DFT results

| Compound | Symmetry | Case | Functional | Remark | Result |
|---|---|---|---|---|---|
| hydroxylated m-HfO2(-111) slab with 2.3 singly coordinated and 2.3 bridge-bonded OH groups per nm² of surface | - | O atom (in C9H17HfN2O3; bonded to O and C; one of 2 alike) of the adsorbed product of the step O-Hf(C5H5)(NMe2)2* + O3 → O-Hf(NMe2)2(C5H5O3)* (earlier: HfCp(NMe2)3 binds at O-H and loses NMe2 as HNMe2), 0.76 nm⁻² coverage | r2SCAN on r2SCAN+rVV10 geometries | the product may have lower forms | ground-state q_Bader(O) -0.53 e |
| OH-terminated 4H-SiC(0001) (one OH per surface Si atom) | - | surface O atom (bonded to H and Si, and to Al of the adsorbate; donating an H bond to O; 0.1 Å above the adsorbate-free surface's top heavy atom) beside intact adsorbed AlMe2Cl, 1.02 nm⁻² coverage | r2SCAN on r2SCAN+rVV10 geometries | an idealized termination | ground-state q_Bader(O) -1.57 e; atoms-in-molecules (AIM) charge on O with the core vacancy present and its charge counted -0.96 e |
| alpha-alumina | - | complex formed by carbon incorporated on the aluminum sublattice and an aluminum-site vacancy (C_{Al}–V_{Al}), charge -2, atom: O with 3 Al at 1.76 to 1.85 Å, 2.0 Å from the defect | r2SCAN meta-GGA | - | O Bader charge q (ground state) -1.64 e; change in O Bader charge relative to the perfect crystal 0.03 e |
| quartz-type germanium dioxide | - | fluorine incorporated on the oxygen sublattice (F_{O}), in the q = -1 charge state | r2SCAN meta-GGA | - | average net Bader charge of 2 oxygen atoms at a distance of 3.1 Å from the defect centre -1.25 e; Bader effective charge of an individual Ge atom at a distance of 3.1 Å from the defect center 2.50 e; average net Bader charge of 2 oxygen atoms at a distance of 3.2 Å from the defect centre -1.25 e; average net Bader charge of 2 oxygen atoms at a distance of 3.4 Å from the defect centre -1.25 e; Bader effective charge of an individual O atom at a distance of 3.5 Å from the defect center -1.27 e; Bader effective charge of an individual Ge atom at a distance of 3.5 Å from the defect center 2.52 e |
| bare RuAl (110) substrate | - | O atom (bonded to 2 Al and 2 Ru of the surface) of reacted NO (split into N (on Al and Ru) and O (on Al and Ru)), 1.00 nm⁻² coverage | r2SCAN on r2SCAN+rVV10 geometries | other products may be lower | ground-state q_Bader(O) -1.44 e; atoms-in-molecules (AIM) charge on O with the core vacancy present and its charge counted -0.93 e; gain in QTAIM electron population of the adsorbate due to the core hole (exaggerates the charge transfer) 0.52 |
| disilicon dinitride oxide | Cmc2_1, #36 | complex formed by oxygen on the nitrogen site and a silicon-site vacancy (O_{N}–V_{Si}), in the q = -1 charge state | r2SCAN meta-GGA | - | Bader effective charge of an individual O atom at a distance of 2.8 Å from the defect center -1.62 e; Bader effective charge of an individual Si atom at a distance of 2.8 Å from the defect center 3.11 e; Bader effective charge of an individual N atom at a distance of 3.3 Å from the defect center -1.55 e; Bader effective charge of an individual Si atom at a distance of 3.4 Å from the defect center 3.15 e; Bader effective charge of an individual Si atom at a distance of 3.6 Å from the defect center 3.16 e; Bader effective charge of an individual N atom at a distance of 3.9 Å from the defect center -2.31 e |
| low quartz (silica) | - | complex formed by germanium incorporated on the silicon sublattice and a silicon-site vacancy (Ge_{Si}–V_{Si}), charge 0, atom: O with 2 O at 1.45 to 1.46 Å, part of the defect | r2SCAN meta-GGA | - | O Bader charge q (ground state) -0.05 e; change in O Bader charge relative to the perfect crystal 1.58 e |
| cubic yttrium oxide | Ia-3, #206 | nitrogen incorporated on the oxygen sublattice (N_{O}), charge -1, atom: O with 4 Y at 2.22 to 2.36 Å, 3.0 Å from the defect | r2SCAN meta-GGA | - | O Bader charge q (ground state) -1.47 e; change in O Bader charge relative to the perfect crystal 0.00 e |
| hydroxylated m-ZrO2(-111) slab with 4.5 bridge-bonded OH per nm² of surface | - | O atom (in C6H18N3O3Zr; bonded to H and O; accepting an H bond from O, donating an H bond to O) of the adsorbed product of the step O-Zr(NMe2)3* + O3 → O-Zr(NMe2)2(NMeCH2-OOOH)* (earlier: Zr(NMe2)4 binds at O-H and loses NMe2 as HNMe2), 0.75 nm⁻² coverage | r2SCAN on r2SCAN+rVV10 geometries | the product may have lower forms | ground-state q_Bader(O) -0.67 e |
| pristine C54 TiSi2(001) | - | O atom (bonded to H and O) of intact adsorbed H2O2, 0.64 nm⁻² coverage | r2SCAN on r2SCAN+rVV10 geometries | the thin slab distorts; the surface is metastable, as it has a lower form; at best metastable, as a reacted form is lower | ground-state q_Bader(O) -0.61 e; atoms-in-molecules (AIM) charge on O with the core vacancy present and its charge counted -0.59 e; gain in QTAIM electron population of the adsorbate due to the core hole (exaggerates the charge transfer) 1.02 |
| hafnon (hafnium silicate) | - | silicon on the hafnium site (Si_{Hf}), in the q = -2 charge state | r2SCAN meta-GGA | - | Bader effective charge of an individual O atom at a distance of 3.7 Å from the defect center -1.48 e; Bader effective charge of an individual Hf atom at a distance of 3.8 Å from the defect center 2.72 e; Bader effective charge of an individual Si atom at a distance of 4.0 Å from the defect center 3.18 e |
| hydroxylated h-La2O3(0001) with 10.0 OH nm⁻² | - | surface O atom (bonded to 4 La; 3.4 Å below the adsorbate-free surface's top heavy atom) beside the adsorbed product of the step O-H* + MoO2Cl2 → O-MoO2Cl* + HCl, 0.83 nm⁻² coverage | r2SCAN on r2SCAN+rVV10 geometries | one of several forms of this termination; the surface is metastable, as it has a lower form; the product may have lower forms | ground-state q_Bader(O) -1.39 e |